HSE06 on r²SCAN geometries run on glassy InGaZnO₄, H atom (neighbours Zn at 1.75 Å (which has 3 O), In at 1.87 Å (4 O); nearest O at 2.76 and 2.76 Å; H at 2.13 Å) at an O vacancy holding two H (charge +1; as two H on metals; the missing O was bonded to 2 In, 1 Ga and 1 Zn; nearest metals In at 2.1 Å, Zn at 2.2 Å, Ga at 2.3 Å, In at 2.7 Å and Zn at 3.1 Å) (remark: a learned potential made the glass; the structure isn't a minimum in HSE06; this form is never the stable one in HSE06) finished: s-channel spin population in the atom's projector augmented-wave sphere = 0.014 electrons